Simulation summary

r2SCAN+rVV10 gives Hg<sub>8</sub>Cd<sub>7</sub>TiTe<sub>8</sub>S<sub>8</sub> [#1] a formation enthalpy of -0.4 eV/atom. HSE06+D3 gives InAsSe<sub>3</sub> [#160] a cell volume per atom of 23 Å3/atom. r²SCAN predicts that pyrochlore Lu<sub>2</sub>V<sub>2</sub>O<sub>7</sub> [#227] has an incompressibility of 219 GPa. r²SCAN predicts that La<sub>2</sub>Ni<sub>2</sub>Ag(041) surface [#65] (spin polarization neglected) has a work function Φ of 2.7 eV.